First-principles data

Task: estimate the RPBE//rev-vdW-DF2 result for SiHF$_2$* on Si-terminated Mo$_5$Si$_3$(110) (remark: the same calculation in rev-vdW-DF2 missed its lab check).
Answer: formation energy relative to HF(g), SiH$_4$(g) and H$_2$(g) -3.04 eV

Task: estimate the HISS result for interstitial H near the interface of amorphous La2O3 on amorphous SiO2 (1.8 Å into the amorphous La2O3 from interface 2, bonded to 1 O at charge +1, bonded to 3 La at charge -1, Fermi level at the VBM of amorphous La2O3, against H2 molecules) (remark: one site in one model; includes a wider rearrangement of the stack; not converged with the cell's size; not checked against measurements).
Answer: ΔH$_f$ (q = +1) -3.51 eV

Q: What does RPBE//rev-vdW-DF2 give for Hf(MeCp)2(CH3) adsorbed on Hf/N-terminated HfN(100) (remark: the same calculation in rev-vdW-DF2 missed its lab check)?
A: The formation energy relative to Hf(s), CH$_4$(g) and H$_2$(g) is 14.36 eV.

Task: estimate the HISS result for interstitial hydrogen near the interface between amorphous HfO$_2$ and the underlying amorphous In$_2$O$_3$ (3.2 Å into the amorphous In2O3 from interface 1, bonded to 1 O at charge +1, bonded to 1 In at charge -1, Fermi level at the VBM of amorphous In2O3, against H2 molecules) (remark: one site in one model; not checked against measurements).
Answer: ΔH$_f$ (q = +1) -3.97 eV

Q: What does hybrid DFT (HSE06) give for an interstitial O atom near the interface of a SiO$_2$ layer on Si(111) (0.5 Å into the Si from interface 2, bonded to 2 Si at charge 0, bonded to 2 Si at charge -2, Fermi level at the VBM of Si, against O2 molecules) (remark: one site in one model; its depth differs with its charge; not checked against measurements)?
A: The ΔH$_f$ (q = -2) is 2.09 eV.

Q: What does rev-vdW-DF2 give for CHOH(ad) on an Ir(111) slab preloaded with 3.1 acac ligands per nm² (1.61 nm² cell, acac: acetylacetonate) (remark: this method missed its lab check on clean surfaces; the layer rearranges into a lower form than its reference; the layer has a lower arrangement that the search missed; the search may have missed a lower arrangement of the layer)?
A: The formation energy relative to CH$_4$(g), H$_2$O(g) and H$_2$(g) is 1.90 eV.

Task: estimate the hybrid DFT (HSE06) result for interstitial hydrogen near the interface between amorphous Al$_2$O$_3$ and the underlying amorphous In$_3$GaZn$_2$O$_8$ (6.8 Å into the amorphous In3GaZn2O8 from interface 2, bonded to 1 O at charge +1, bonded to 1 In + 1 Zn at charge -1, Fermi level at the VBM of amorphous In3GaZn2O8, against H2 molecules) (remark: one site in one model; its depth differs with its charge; not checked against measurements).
Answer: ΔH$_f$ (q = -1) 3.45 eV

Q: What does optB88-vdW//rev-vdW-DF2 give for SiHCl$_2$ adsorbed on an IrSi(011) slab (axes b < a < c), Si-terminated and precovered with 19.1 Ir per nm² (1.57 nm² cell) (remark: the same calculation in rev-vdW-DF2 missed its lab check on clean surfaces; an adsorbed state may be short-lived)?
A: The formation energy relative to HCl(g), SiH$_4$(g) and H$_2$(g) is -3.70 eV.

Task: estimate the rev-vdW-DF2 result for SiHCl$_2$ adsorbed on a MnP-type RhSi(011) slab (axes b < a < c), Si-terminated and precovered with 20.2 Rh per nm² (1.58 nm² cell) (remark: this method missed its lab check on clean surfaces).
Answer: formation energy relative to HCl(g), SiH$_4$(g) and H$_2$(g) -4.39 eV

Q: What does hybrid DFT (HSE06) give for a vacant indium site near the boundary between the Al$_2$O$_3$ overlayer and arsenic-terminated In$_{0.5}$Ga$_{0.5}$As(001) (5.4 Å into the In0.5Ga0.5As from interface 2, the lower As-terminated (001) face of In0.5Ga0.5As against Al2O3, at a site bonded to 4 As, Fermi level at the VBM of In0.5Ga0.5As, against tetragonal In) (remark: one site in one model; a hybrid's energy for a metal is a doubtful reference; not checked against measurements)?
A: The ΔH$_f$ (q = 0) is 2.93 eV, the ΔH$_f$ (q = -1) is 3.02 eV, the ΔH$_f$ (q = -2) is 4.10 eV and the ΔH$_f$ (q = -3) is 4.83 eV.

Q: What does hybrid DFT (HSE06) give for an O vacancy near the interface of orthorhombic HfO2(100) on amorphous SiO2 (3.0 Å into the amorphous SiO2 from interface 1, at a site bonded to 2 Si, Fermi level at the VBM of orthorhombic HfO2, against O2 molecules) (remark: one site in one model; not checked against measurements)?
A: The ΔH$_f$ (q = +2) is 0.84 eV, the ΔH$_f$ (q = +1) is 3.58 eV and the ΔH$_f$ (q = 0) is 5.42 eV.

Task: estimate the rev-vdW-DF2 result for atomic Al adsorbed on Mo(110) precovered with 14.3 Al per nm² (1.75 nm² cell) (remark: this method missed its lab check on clean surfaces).
Answer: formation energy with respect to Al(s) -0.02 eV

Task: estimate the hybrid DFT (HSE06) result for V_Ge near the SiO$_2$/Si$_{0.25}$Ge$_{0.75}$(001) interface (Si$_{0.25}$Ge$_{0.75}$ strain-relaxed) (4.7 Å into the Si0.25Ge0.75 from interface 2, at a site bonded to 3 Ge + 1 Si, Fermi level at the VBM of Si0.25Ge0.75, against Ge) (remark: one site in one model; includes a wider rearrangement of the stack; not converged with the cell's size; a broken-symmetry spin state; not checked against measurements).
Answer: ΔH$_f$ (q = -2) 4.03 eV

Q: What does r2SCAN+rVV10 give for the S_O substitutional defect near the interface of amorphous HfO$_2$ on 1L MoS$_2$ (0.9 Å into the amorphous HfO2 from interface 2, at a site bonded to 3 Hf, Fermi level at the VBM of monolayer MoS2, against orthorhombic S8 and O2 molecules) (remark: one site in one model; includes a wider rearrangement of the stack; not converged with the cell's size; an unsure charge correction; not checked against measurements)?
A: The ΔH$_f$ (q = +6) is -3.76 eV.

Q: What does DFT (r2SCAN) give for near-interfacial V_O in an amorphous Y$_2$O$_3$/SiO$_2$ bilayer, both layers amorphous (4.3 Å into the amorphous Y2O3 from interface 1, at a site bonded to 3 Y, Fermi level at the VBM of amorphous Y2O3, against O2 molecules) (remark: one site in one model; a lower structure may be missing; not checked against measurements)?
A: The ΔH$_f$ (q = +2) is 0.03 eV.

Q: What does HISS give for interstitial O atom in the vicinity of the SiO$_2$/Si$_3$N$_4$ interface (1.5 Å into the amorphous Si3N4 from interface 2, bonded to 3 Si at charge +2, bonded to 2 Si at charge -2, Fermi level at the VBM of amorphous Si3N4, against O2 molecules) (remark: one site in one model; not checked against measurements)?
A: The ΔH$_f$ (q = 0) is -0.29 eV.

Task: estimate the optB88-vdW//rev-vdW-DF2 result for HCO(ads) on CH$_2$CHCH$_2$-precovered Ru(0001) with a CH$_2$CHCH$_2$ areal density of 2.9 × 10^14 cm⁻² (1.02 nm² cell) (remark: the same calculation in rev-vdW-DF2 missed its lab check on clean surfaces; an adsorbed state may be short-lived).
Answer: formation energy relative to CH$_4$(g), H$_2$O(g) and H$_2$(g) 1.04 eV

Task: estimate the rev-vdW-DF2 result for ZrF adsorbed on a Si-terminated ZrSi$_2$(021) slab (axes c < a < b) (remark: this method missed its lab check).
Answer: formation energy relative to Zr(s), HF(g) and H$_2$(g) -2.79 eV

Q: What does optB88-vdW//rev-vdW-DF2 give for CH3CC adsorbed on Al/Rh-terminated RhAl(110) precovered with 15.8 Al per nm² (1.01 nm² cell) (remark: the same calculation in rev-vdW-DF2 missed its lab check on clean surfaces; the surface itself rearranges)?
A: The ΔE$_f$ [CH$_4$(g)/H$_2$(g) reference] is 3.56 eV and the change in adsorption energy relative to the clean surface (positive = weaker binding) is 0.09 eV.

Q: What does HISS give for an interstitial H atom near the interface of an Al$_2$O$_3$ layer on Si(001) (7.9 Å into the Si from interface 2, the lower (001) face of Si against Al2O3, bonded to 2 Si at charge +1, bonded to 1 Si at charge -1, Fermi level at the VBM of Si, against H2 molecules) (remark: one site in one model; not checked against measurements)?
A: The ΔH$_f$ (q = 0) is 1.85 eV and the ΔH$_f$ (q = -1) is 2.84 eV.

Q: What does rev-vdW-DF2 give for atomic H on RuSi(110) (CsCl structure, Ru/Si termination) precovered with 6.2 P nm⁻² (0.97 nm² cell) (remark: this method missed its lab check on clean surfaces)?
A: The ΔE$_{form}$, H$_2$(g) reference is -0.06 eV and the change in adsorption energy relative to the clean surface (positive = weaker binding) is 0.16 eV.

Task: estimate the r2SCAN+rVV10//rev-vdW-DF2 result for CHCN adsorbed on Co/Si-terminated CoSi2(110) (remark: the same calculation in rev-vdW-DF2 missed its lab check).
Answer: formation energy relative to CH$_4$(g), NH$_3$(g) and H$_2$(g) 3.31 eV

Q: What does DFT (r2SCAN) give for a near-interface H interstitial at HfO$_2$ on GaN(0001) (2.4 Å into the GaN from interface 2, the N face, (000-1), of GaN against HfO2, bonded to 1 N at charge +1, bonded to 3 Ga at charge -1, Fermi level at the VBM of GaN, against H2 molecules) (remark: one site in one model; its depth differs with its charge; not checked against measurements)?
A: The ΔH$_f$ (q = +1) is -2.04 eV.

Q: What does HISS give for interstitial O in amorphous In-Ga-Zn oxide (In:Ga:Zn = 1:1:4) (at a site where it rests at charge 0 as a peroxide ion, with O bonded to Zn at 2.00 Å, In at 2.20 Å, and O bonded to Zn at 1.97 Å, Zn at 1.99 Å, Fermi level at the conduction band minimum, against ½O2) (remark: a learned potential made the glass; not checked against measurements, and a related check on crystals missed; one site in one model; includes a lasting rearrangement of the glass)?
A: The charged-state formation energy (q = -2) is -2.34 eV.